Simulation summary

rev-vdW-DF2 on r2SCAN+rVV10 geometries gives the reaction Si-O + HCl → Si-Cl + H-O of one molecule with one Si-O bond in OSG network (SiCOH) of composition Si30C10O55H30 with a third as many CH3 groups as silicon atoms (site selected for a low-energy activated complex, Si–O distance 1.65 Å, first shell of 3 O and 1 C for the attacked Si and 2 Si for the leaving O, Si–O–Si = 122°) (remark: barely checked against measurements; the glass is a bond-switching model; probably about 0.2 eV too low, to judge by coupled cluster on molecules) an E(TS) − E(free molecule) − E(empty glass) of 0.73 eV and a reaction barrier measured from the molecule's most stable state beside the bond of 1.16 eV. harmonic transition-state theory on RPBE//rev-vdW-DF2 gives NH3* + O* -> NH2* + OH* on Co/Si-terminated CoSi (100) (remark: a lower minimum lies just before the saddle) a log10 k_fwd (s⁻¹ per site, unit coverages) at 200 °C of 6.5, a log10 k_fwd (s⁻¹ per site, unit coverages) at 300 °C of 7.6 and a log10 k_fwd (s⁻¹ per site, unit coverages) at 400 °C of 8.4. ωB97M-V//ωB97X-D3(BJ) predicts that the gas-phase dissociation Ta(NEt)F3⁻ → Ta(NEt)F2⁻ + F (remark: not checked against measurements) has an energy change on dissociation at 0 K of 5.72 eV. ωB97M-V/C-PCM//B3LYP-D4 gives Si–Ge oxidation by H2O2(aq) in SiGe modeled as the Si(GeH3)3-GeH3 cluster (1 M etchant, +3 explicit H2O, multi-step oxidation) (remark: this method missed its lab check) a ΔG of the reactant complex vs. separated reactants (25 °C) of 37.2 kJ mol⁻¹, a ΔG‡(TS1) relative to separated reactants (Si–O formation + 2 H transfers, 25 °C) of 115.1 kJ mol⁻¹, a Gibbs free energy change for forming the intermediate adduct from the separated reactants at 25 °C of 113.5 kJ mol⁻¹, a Gibbs energy at 25 °C of the 2nd TS (forming bond Ge–O, breaking bonds Si–Ge and O–O) minus that of the separated reactants of 139.1 kJ mol⁻¹ and a Gibbs free energy of the product complex relative to the separated reactants at 25 °C of -361.6 kJ mol⁻¹. HSE06-D3(BJ)//r2SCAN+rVV10 gives the reaction Ru(dmbd)(CO)2* + H2 → Ru(dmbd)(CO)(H2)* + CO (with the co-reactant's H-H bond parted) on amorphous Si3N4 with 4.3 NH2 and 4.3 NH per nm², carrying the product of Ru(dmbd)(CO)3 → Ru(dmbd)(CO)2* + CO (1.16 nm² cell) (remark: not checked against measurements; its edge-sharing tetrahedra may be unusually reactive; one patch of a glass that a learned potential made; the ligand could probably leave far faster unaided; the slab has a lower form) a barrier height measured from the adsorbed state of 2.02 eV and a transition-state energy referenced to the reactants at infinite separation of 1.92 eV. r2SCAN+rVV10 gives an O atom (bonded to C; O-C 1.17 Å; one of 3 alike) of intact adsorbed Mo(CO)6 on clean Ir(111) (adsorbate coverage of 0.98 per nm²) (remark: at best metastable, as a reacted form is lower) a vertical distance above the highest heavy atom of the adsorbate-free surface of 2.8 Å. HSE06 on r2SCAN geometries gives a Zn atom (bonded to 4 O; 2.04 Å from the defect) at an O vacancy (charge +2; the missing O was bonded to 4 Zn; nearest metals Zn at 1.9 Å, Zn at 2.0 Å, Zn at 2.1 Å, Zn at 2.5 Å and Zn at 2.9 Å) in a-In-Zn-O (cation ratio In:Zn = 1:5) (remark: such values missed their lab check; a learned potential made the glass) a zinc-67 quadrupolar coupling C_Q of 50.2 MHz. DFT-r2SCAN gives the 13 O atoms (those within 4 Å of the defect) at an O vacancy (charge +2; the missing O was bonded to 1 In, 1 Ga and 2 Zn; nearest metals Ga at 2.4 Å, In at 2.5 Å, Zn at 2.5 Å, Zn at 2.8 Å and Ga at 3.2 Å) in underdense amorphous InGaZnO4 of density 5.53 g/cm³ (remark: not checked against measurements; a learned potential made the glass; without the cell's charged background, about 0.2 eV higher per unit of positive charge) an initial-state ⟨EB(defect) − EB(no defect)⟩ for the O 1s level of the same atoms of 0.36 eV. PBEsol at r2SCAN's lattice predicts that the B_Si–C_i pair in diamond cubic elemental silicon (charge 0, C2v symmetry, local vibrational mode: the 3rd highest of 4, an asymmetric Si-B-Si stretch) has a harmonic wavenumber for a supercell of 64 lattice sites with single-k-point sampling of 661 cm⁻¹. rev-vdW-DF2 predicts that AlH2 adsorbed on the Al/Co-terminated CoAl(110) surface (remark: this method missed its lab check) has a formation energy referenced to solid aluminum and H2 gas of -1.68 eV. RPBE gives interfacial Cl at coincident Rh(111)/Ti(0001) (1.00 nm² of interface per solute atom, supercell with 16:13 surface cells, rotation angle 13.9°, in-plane strains in Ti of 1.6% and 1.6%) (remark: not checked against measurements; an idealized interface, with no sites tried inside the Ti; a lower, rearranged form isn't counted) a minimum segregation energy over all sites, relative to a substitutional site in bulk Rh (negative if bound) of -0.77 eV. transition-state theory on r2SCAN+rVV10 predicts that the reaction [C4H7O2]* + Ru(EtCp)2 → EtCp* + [C4H7O2]Ru(EtCp)* (Ru(EtCp)2 = bis(ethylcyclopentadienyl)ruthenium) at a full inhibitor layer of butanoic acid (bound by nPrCOOH → C4H7O2* + ½ H2; 6.3 per nm²), less one molecule per cell, on clean Ru(0001) (lateral cell area 1.57 nm², under 10 Pa of gas) (remark: not checked against measurements; from a constrained structure, not a true saddle; with estimated vibrations) has a log10 of the forward prefactor in s⁻¹ at 250 °C, with the adsorbed state as the initial state of 12.8 and a log10(k/s⁻¹) from the adsorbed state at 250 °C of -55.2.